At the HSE06@PBE level, Cd6STe5 (P-4m2) shows a calculated bandgap energy of 1.29 eV.